{"compound": "K2NiF6 (potassium hexafluoronickelate(IV))", "space_group": "Fm-3m, cubic", "system": "at the lattice parameters of Rb2NiF6", "method": "PBEsol", "computed VBM–CBM gap [eV]": 1.80}
{"compound": "zinc blende aluminum phosphide", "system": "-1.6% biaxial strain parallel to (110)", "method": "WC", "atomic volume [Å^3/atom]": 20.1}
{"compound": "SnSi3", "space_group": "Fmm2, orthorhombic", "method": "LDA", "atomic volume [Å^3/atom]": 24.4}
{"compound": "Be2TeSe", "space_group": "P-4m2, tetragonal", "method": "PBEsol", "D_calc [g/cm³]": 4.793, "mean NN distance [angstrom]": 2.298, "average distance from Te to its 4 nearest neighbors [angstrom]": 2.396, "average distance from Se to its 4 nearest neighbors [angstrom]": 2.266}
{"compound": "CaNi2Ge2", "space_group": "I4/mmm, tetragonal", "method": "PW91", "remark": "doubtful: it includes the strain energy of another functional's geometry", "ΔEf [eV per atom]": -0.52}
{"compound": "AgMo3", "space_group": "P4/mmm, tetragonal", "method": "r²SCAN", "ΔEf [eV per atom]": 0.47}
{"compound": "Pd2AuInSn", "space_group": "P3m1, trigonal", "method": "PBEsol", "B0 [GPa]": 128}
{"compound": "AlBPSb", "space_group": "P3m1", "system": "at 12 GPa", "method": "PBEsol", "remark": "without LO-TO splitting", "maximum zone-center phonon frequency (no LO-TO splitting) [cm-1]": 742}
{"compound": "chalcopyrite copper gallium telluride", "method": "LAK", "CBM effective mass [m_e]": 0.09}
{"compound": "NbSiC2", "space_group": "R3m, rhombohedral", "method": "r²SCAN", "density of states within about 0.2 eV of the Fermi energy [states/eV per atom]": 0.440, "mean Fermi speed [10⁵ m/s]": 3.437, "unscreened plasma energy averaged over polarisation directions [eV]": 3.749, "in-plane Drude plasma frequency [eV]": 3.792, "intraband plasma energy for polarisation parallel to the c axis [eV]": 3.661, "product of resistivity and electron mean free path, averaged over directions [10⁻¹⁶ Ω m²]": 14.55}
{"compound": "BaSr3Cl8", "space_group": "Pm-3m", "method": "PBEsol", "direction-averaged hole mass mh (harmonic mean) [m_e]": 1.044, "polycrystalline shear modulus in the Voigt-Reuss-Hill approximation [GPa]": 14.10, "VRH-averaged elastic modulus E [GPa]": 37.53, "maximum phonon frequency at Γ (simulation cell) [cm-1]": 207.7, "alloy formation enthalpy from the Fm-3m parent compounds SrCl2 and BaCl2 [meV per atom]": 5.461, "Hill-averaged Poisson ratio": 0.331}
{"compound": "Nb2AlC MAX phase", "system": "-1.5% biaxial strain parallel to (10-10)", "method": "r²SCAN", "density of states within about 0.2 eV of the Fermi energy [states/eV per atom]": 0.367, "strain energy [meV per atom]": 7.724, "average of the two in-plane principal stresses (tension taken as positive) [GPa]": -5.712}